dititanium nitride (P4_2/mnm), vacancy-mediated gallium diffusion, substituting for Ti, as a complex with a vacant Ti site; r2SCAN; μ(Ga) at the transition state: 0 μB; transition-state relaxation volume: -0.6 Å³; shortest Ga-N interatomic distance at the saddle point: 2.08 angstrom
NiSi (Pnma), As-C pair (As on Si's site and C off-centre on a vacant Ni site), MnP type structure, 96-site supercell, 4.22 Å apart, on lattice sites 3.48 Å apart, sharing no host neighbours, C beside 4 Si and 1 Ni; RPBE on rescaled r2SCAN geometries (remark: not checked against measurements; may include binding to the vacancy beside C; the interaction reaches far, so further shells and periodic images may matter); binding energy (positive for attraction): -0.064 eV
the gas-phase ligand exchange AlF3 + SiH(CH3)3 → AlHF2 + SiF(CH3)3; ωB97X-D3(BJ); ΔS_rxn at 298 K and 1 bar: 8.1 J/(mol K); zero-point vibrational energy contribution to the heat of reaction: -4.0 kJ/mol
polar orthorhombic (Pca21) Hf0.5Zr0.5O2 with Mg on 3.12% of the cation sites and compensating vacancies on 1.56% of the O sites, (001) film at +1% biaxial strain, one quasi-random Zr16Hf15MgO63 cell, uniform polarization reversal with the polar and spacer layers swapping roles; r2SCAN (remark: not checked against measurements); ΔEsw (switching barrier): 29.7 meV per formula unit; energy of the switched state referenced to the as-built state, dopants staying on the same sites: 13.6 meV per formula unit; spontaneous polarization Ps (half the switched charge along c): 44.5 μC/cm2
α-cristobalite SiO2(101) slab with single (Q3) silanols at a coverage of 4.9 nm⁻², C atom (in C10H12HfLaO3; bonded to H, 2 C and La; one of 10 alike) of the adsorbed product of the step Hf-O-H* + LaCp3 → Hf-O-La(C5H5)2* + CpH (earlier: HfCl4 binds at O-H and loses Cl as HCl, then H2O replaces the grafted group's Cl with OH, releasing HCl (three times)), coverage 0.61 × 10¹⁴ cm⁻²; HSE06 ΔSCF on r2SCAN+rVV10 geometries (remark: not checked against measurements; the product may have lower forms; less sure, as electrons probably drifted into a level that the hole pulls down); core-level C 1s binding-energy shift (relative to C bonded to H, 2 C and La in gaseous LaCp3): 0.08 eV
hexagonal lanthana (P-3m1), complex of a fluorine substitutional on oxygen and a zirconium substitutional on lanthanum, charge +1, spin 1/2, on the O site with 6 La at a mean 2.73 Å, about C1 symmetry, nucleus: Zr with 5 O at 2.06 to 2.16 Å, part of the defect and with the most spin; DD-PBE0 on HSE06 geometries (remark: hardly checked against measurements for such a metal; the orbital term is left out, and may be large; the isotropic part lacks core polarization); ⁹¹Zr anisotropic hyperfine coupling constant b (A∥ = a + 2b): -7.16 MHz
Si(100)-(2×1), with one H on each dimer atom, band of the umbrella of CH3 bonded to C (one mode per cell) at the reacting site after the step Si-H* + Si(nPr)(OMe)3 → Si-Si(nPr)(OMe)2* + MeOH, 1.2 nm² cell; rev-vdW-DF2 (remark: not checked against measurements; the product may have lower forms); infrared intensity per cell for polarization perpendicular to the surface: 1.2 km/mol
unmodified AlN (10-10) surface, ordered monolayer of the alcohol C10H5F17O (R-OH → RO* + H*, R = 1H,1H,2H,2H-perfluorodecyl, H* on a surface anion), areal density 2.16 nm⁻², 1-molecule supercell; r2SCAN+rVV10 on rev-vdW-DF2 geometries (remark: not checked against measurements); ΔE_rxn per molecule (vs uncoated surface + gas, negative if favourable): -4.40 eV
BaZrO3 (Pm-3m), (100) surface, cubic perovskite structure, 16.8 Å slab, relaxed in the 1×1 cell, cut between atomic planes 2.10 Å apart, with Zr and O outermost on one side and Ba and O on the other, on the side cut with Ba and O outermost, for the Ba atom 0.14 Å below the outermost atom; r2SCAN (remark: may depend on the slab's thickness); outward relaxation relative to the bulk-terminated position: -0.16 angstrom; lateral displacement relative to the bulk-terminated position: 0.00 angstrom; q_Bader: 1.57 e; minimum Ba-O distance: 2.85 angstrom
HZO (Pc), oxygen divacancy, first O site with 2 Hf and 1 Zr neighbours (average 2.11 Å), second O site with 2 Hf and 2 Zr neighbours (average 2.19 Å), total moment 0 μB in the -2 charge state and 1 μB in the -3 state; r2SCAN (remark: one charge is never the lowest (negative U); one charge would lose its carrier to a band; such values missed their lab check); Franck–Condon energy EFC in final charge state -2, from the ground-state geometry of initial charge state -3: 0.81 eV; Huang-Rhys parameter for charge state -2, from the relaxed geometry of charge state -3: 23; effective vibrational energy ħΩ of the charge -2 state along the -2/-3 configuration coordinate: 27 meV; effective vibrational energy ħΩ of the charge -3 state along the -2/-3 configuration coordinate: 26 meV
the reaction Al(acac)(CH3)2* → Al(CH3)2* + acac* on Ru(10-11), acac: acetylacetonate; optB88-vdW//rev-vdW-DF2 (remark: the same calculation in rev-vdW-DF2 missed its lab check; the path may rise further; only an estimate, as no saddle converged); ETS − EIS, with the adsorbed reactant as initial state: 1.60 eV; apparent activation energy relative to the gas-phase reactant: -1.30 eV
amorphous InGaO_x (In/Ga = 1/2), O atom (bonded to 3 In and 1 Ga; 3.09 Å from the defect) at an O vacancy with two H 3.5 and 4.1 Å away (charge 0; as two H on metals; the missing O was bonded to 1 In and 2 Ga; the metals nearest to the vacant site are Ga at 2.0 Å, In at 2.0 Å, Ga at 2.3 Å, In at 3.0 Å and In at 3.5 Å); r2SCAN (remark: such values missed their lab check; a learned potential made the glass); oxygen-17 quadrupolar coupling C_Q: 3.24 MHz; ηQ: 0.33
Si4O5N2/Si(001) interface, Si atom (bonded to 1 H at 1.50 Å, 1 O at 1.64 Å and 2 Si at 2.36 to 2.39 Å; 3.1 Å from the defect's centre; 1.0 Å into the Si from the interface) at a regular Si-Si bond with added 2 H (charge 0; 1.0 Å into the Si from the interface) in a stack; r2SCAN ΔSCF on HSE06 geometries (remark: atoms' shifts narrowly missed their lab check; one small model of the interface; a bond of the stack has broken; the frozen core made Si's shifts 12% too large in test molecules); Si 2p binding energy shift with respect to the average in the interior of defect-free silicon: 1.17 eV
bare WC(0001), ending in W, ordered monolayer of the thiol C12H26S (R-SH → RS* + ½ H2, R = dodecyl), 4.55 molecules per nm², 1 per cell; rev-vdW-DF2 (remark: this kind of calculation missed its lab check; such changes were mostly too negative); work function change upon coating: -2.27 eV
α-In2Se3-type monolayer of Al2Se3 in its polar form, lower metal fourfold and upper metal sixfold coordinated, perpendicular applied field D/ε0, positive when pointing up, clamped-ion; LDA (remark: not checked against measurements); perpendicular electronic 2D polarizability α2D/ε_0 (slope of potential step vs. external field): 7.98 angstrom
Bi3SbTe6 (R-3m), O on Te's site, an ordered alloy, on the 6c site with 3 Bi neighbours at a mean 3.07 Å, with the pure elements as reservoirs; r2SCAN+rVV10 with HSE06 band edges (remark: a lower state may be missing; not checked against measurements); formation energy (EF = Eg/2): -0.61 eV; thermodynamically stable charge state at EF = E_VBM + Eg/2: 0.00 e
germanium, carbon-vacancy complex, lattice parameters fixed at measured values, defect charge -1, total spin 1/2, approximate point group Cs; PBEsol on HSE06 geometries (remark: sensitive to the k-mesh); total net spin on carbon atoms: 0.34 electrons; total net spin on germanium atoms: 0.66 electrons
bare HfO2(-111) in the monoclinic phase, reaction Hf(NMe2)4 → Hf(NMe2)3* + NMe2* (dissociative adsorption), 1.31 nm² slab cell; RPBE//r2SCAN+rVV10 (remark: r2SCAN+rVV10 missed its lab check on barriers; a higher saddle may lie on the way; other bonds change too; the saddle covers only a later part of the step; the saddle covers only part of the step); energy barrier of the reverse step: 0.45 eV
diamond (carbon), boron-vacancy complex, N↑ − N↓ equivalent to 1 μB at q = -2 and 0 μB at q = -3; DD-r2SCAN (remark: the pair isn't bound at some charges; an unsure charge correction; such barriers missed their lab check, and real ones can be far lower); classical thermal barrier for electron capture from the 1D configuration-coordinate model, starting charge state -2: 0.02 eV; Marcus barrier for electron capture in charge state -2: 0.01 eV
transition state in the aqueous oxidation of the Ge-Ge bond of GeH(GeH3)(OH)-GeH3 (a cluster model of germanium) by H2O2 with F⁻, 3 further explicit waters, etchant at 1 mol/L, its parts already together, one-step oxidation; at this point: 2 Ge-O bonds form, Ge-Ge breaks, O-O breaks and 3 H transfers; B3LYP-D4/C-PCM; d(Ge–Ge) for the bond to the leaving group: 2.593 angstrom; magnitude of the imaginary frequency ν‡: 487 1/cm; d(Ge–O) of the forming bond: 1.941 angstrom; angle between the forming bond and the leaving-group bond: 64 deg
amorphous GaZnO_x (Ga/Zn = 1/1), O atom (bonded to 1 Ga and 2 Zn; 3.00 Å from the defect) at interstitial H (charge +1; as a hydroxyl; nearest metals Zn at 2.2 Å, Zn at 2.5 Å, Ga at 2.7 Å, Zn at 2.7 Å and Ga at 2.8 Å); r2SCAN (remark: such values missed their lab check; a learned potential made the glass; includes a lasting rearrangement of the glass); oxygen-17 quadrupolar coupling C_Q: 4.82 MHz; ηQ: 0.24
zinc-blende GaAs (F-43m), S on As's site next to Si on As's site, charge 0, atom: Si with 4 Ga at 2.37 to 2.39 Å, part of the defect; r2SCAN; ground-state q_Bader(Si): -0.08 e
amorphous InGaO_x (In/Ga = 2/1), O atom (neighbours Ga at 1.83 Å (which has 4 O), In at 2.10 Å (6 O), In at 2.40 Å (5 O); 2.37 Å from the defect) at interstitial H (charge -1; as H on metal; nearest metals In at 1.9 Å, In at 2.0 Å, In at 2.3 Å, Ga at 3.2 Å and In at 3.3 Å); HSE06 on r2SCAN geometries (remark: such values missed their lab check; a learned potential made the glass; usually not the lowest form at this charge); oxygen-17 quadrupolar coupling C_Q: 5.03 MHz; ηQ: 0.61
Rh(111) with no preadsorbed species, loss peak (mostly the C-H stretch of CH2 bonded to C and two Rh) in the infrared difference spectrum (after less before, reacting groups only, field normal to the surface, 20 cm-1 line width) of the step Et* + H* → C2H6 (earlier: C2H6 dissociates at a bond to H), lateral cell size 1.0 nm²; r2SCAN+rVV10 (remark: not checked against measurements; the product may have lower forms); integrated IR intensity of a single line as high as the loss peak, per cell: 6.3 km/mol
SiH(CH3)3* → SiH(CH3)2* + CH3* on Cu(111); harmonic transition-state theory on optB88-vdW//rev-vdW-DF2 (remark: the same calculation in rev-vdW-DF2 missed its lab check on barriers; a lower path, on which other bonds change too, may exist; only an estimate, as no saddle converged); lg(k_fwd/s⁻¹) at 200 °C: -2.0; lg(k_fwd/s⁻¹) at 300 °C: 0.3; lg(k_fwd/s⁻¹) at 400 °C: 1.9; log10 of the reverse reaction rate per site in s⁻¹ at unit coverages and 300 °C: 6.9; log10 of the reactive sticking probability at 300 °C: -9.8
gaseous SnBr4, name: tin tetrabromide; binary-encounter-Bethe (BEB) theory on G0W0 levels//ωB97X-D3(BJ) (remark: not checked against measurements); electron energy at the ionization cross section maximum: 60 eV
titanium dioxide (I4_1/amd), anatase structure, uniaxial tension along [001], all other stress components relaxed; r2SCAN (remark: past the first instability in r2SCAN); dilatation at 17.5% applied strain in tension: 5.9 %; dilatation at 20% applied strain in tension: 6.7 %; dilatation at 22.5% applied strain in tension: 7.5 %; dilatation at 25% applied strain in tension: 8.3 %
tungsten (Im-3m), free-standing (110) slab, 4.94 nm thick,, 22-layer slab at 300 K, current in the [1-1-1] direction, from site projections within atomic spheres; r2SCAN; percentage of ballistic conductance due to states more than 75% localized within 5 Å of the surface: 13 %
IGZO, O primary knock-on atom (PKA), layered, Ga/Zn ordering, b < a < c, PKA with 1 Ga and 3 In nearest neighbours, 182 atoms at 0 K, fired in the [-0.05 1 0.05] direction, 39° from the closest bond, track passing 0.5 Å from the O atom 3.3 Å ahead, one simulation of a 15.7 eV kick; r2SCAN molecular dynamics (remark: may be off, as a trajectory didn't conserve energy well); time at which the potential energy reaches its maximum: 113.0 fs; recoil atom displacement at peak potential energy: 4.07 angstrom; minimum Ga–Ga distance reached in the cell: 2.87 angstrom; Ga–In distance of closest approach in the simulation cell: 3.15 angstrom; Ga–O distance of closest approach in the simulation cell: 1.66 angstrom; Ga–Zn distance of closest approach in the simulation cell: 2.86 angstrom
clean p(2×2)-reconstructed Si0.5Ge0.5(100) surface with asymmetric dimers, N atom (bonded to 2 C and Hf, and to Si of the surface; one of 2 alike) of intact adsorbed Hf(NMe2)4, coverage 0.82 × 10¹⁴ cm⁻²; r2SCAN ΔSCF on r2SCAN+rVV10 geometries (remark: not checked against measurements; one random arrangement of the alloy; a bond of the surface opens); N 1s core-level shift with respect to N bound to 2 C and Hf in gas-phase Hf(NMe2)4: 1.30 eV; initial-state component of the N 1s XPS chemical shift with respect to N bonded to 2 C and Hf in gaseous tetrakis(dimethylamido)hafnium: 3.00 eV; N 1s binding-energy shift due to final-state effects, relative to nitrogen bonded to 2 C and Hf in gaseous tetrakis(dimethylamido)hafnium: -1.70 eV
GaF3(01-12) (6-fold coordinated site), top Ga atom (originally bonded to 6 F) carrying 2 OCH3 (the surface has 2 F fewer), lateral cell area of 2.01 nm²; r2SCAN+rVV10 (remark: a state may be metastable); Bader partial charge on the gallium atom: 2.16 e; summed ligand Bader charge: -1.18 e; outward atomic displacement of Ga: 0.11 angstrom; smallest bond length linking the gallium atom to the surface: 1.98 angstrom; remaining surface coordination of the Ga atom, ligands excluded: 3
aqueous wet-etch step in which HF breaks the Si-Cl bond of Si(SiH3)3-Cl (a cluster model for silicon previously etched with a halogen), microsolvated with 1 extra H2O, 1 mol·L⁻¹ etchant, associative (via adduct); B3LYP-D4/C-PCM (remark: this method missed its lab check); increase in Gibbs energy at 25 °C across the pair of points setting the barrier in ωB97M-V: 59.9 kJ/mol